First-principles data

Hg$_{2}$Zn$_{6}$SeS$_{7}$ in P1, No. 1, intermediate defect pair / MACE-MPA-0 (machine-learned potential) / pair binding energy (negative = bound) 0.128 eV
Sn$_{2}$Pb$_{19}$S$_{15}$Se$_{6}$ in P1, No. 1, close dopant pair / HSE06 (remark: doubtful: it includes the strain energy of another functional's geometry) / pair binding energy (negative = bound) -0.042 eV
Ti$_{4}$Si$_{2}$CdSb$_{5}$ in Cm, No. 8, far configuration / r²SCAN (remark: doubtful) / pair binding energy (negative = bound) -0.033 eV
Y$_{7}$TaIr$_{6}$Au$_{2}$ in I4mm, No. 107, close dopant pair / HISS (remark: doubtful: it includes the strain energy of another functional's geometry) / pair binding energy (negative = bound) -0.740 eV
CdIn$_{7}$Se$_{8}$ in Pm, No. 6, intermediate defect pair / rVV10 / pair binding energy (negative = bound) 0.146 eV
Mn$_{6}$Cu$_{5}$AuGa$_{6}$ in C2/m, No. 12, close dopant pair / r²SCAN (remark: doubtful) / pair binding energy (negative = bound) -0.086 eV
Ca$_{6}$Mg$_{3}$Cu$_{10}$Au$_{2}$Ga$_{9}$ in P2, No. 3, far configuration / GGA-PBEsol (remark: doubtful: the reference from which the result counts may be unsound) / pair binding energy (negative = bound) -0.480 eV
AlIn$_{8}$As$_{9}$ in Cm, No. 8, intermediate defect pair / WC (remark: doubtful: it includes the strain energy of another functional's geometry) / pair binding energy (negative = bound) -0.051 eV